Within r²SCAN+rVV10, (0001)-oriented wurtzite Al0.86B0.14N between shorted (111)-oriented molybdenum electrodes (8 cation planes thick, ordered alloy with zigzag chains of the rarer cation, bcc Mo strained to fit the film, abrupt single-domain model, at the interface that the polarization points away from) (remark: not checked against measurements) is found to have an interfacial N–Mo contact density (N in the film, Mo in the electrode) of 17.9 per nm², a length of the shortest contact between nitrogen in the film and molybdenum in the electrode of 1.97 Å, a mean contact distance d(N_film–Mo_electrode) of 2.31 Å, an interfacial B–Mo contact density (B in the film, Mo in the electrode) of 1.8 per nm², a length of the shortest contact between boron in the film and molybdenum in the electrode of 2.42 Å and a mean contact distance d(B_film–Mo_electrode) of 2.42 Å.
Within r²SCAN+rVV10, (0001)-oriented wurtzite Al0.67Sc0.33N between shorted (110)-oriented molybdenum electrodes (8 cation planes thick, ordered alloy with zigzag chains of the rarer cation, bcc Mo strained to fit the film, abrupt single-domain model, with Sc in place of all the outermost cations at its top interface, polarized away from the top interface, at the interface that the polarization points away from) (remark: not checked against measurements; the film reconstructed here) is found to have an interfacial N–Mo contact density (N in the film, Mo in the electrode) of 22.9 per nm², a length of the shortest contact between nitrogen in the film and molybdenum in the electrode of 2.05 Å, a mean contact distance d(N_film–Mo_electrode) of 2.20 Å, an interfacial Sc–Mo contact density (Sc in the film, Mo in the electrode) of 38.6 per nm², a length of the shortest contact between scandium in the film and molybdenum in the electrode of 2.75 Å and a mean contact distance d(Sc_film–Mo_electrode) of 3.24 Å.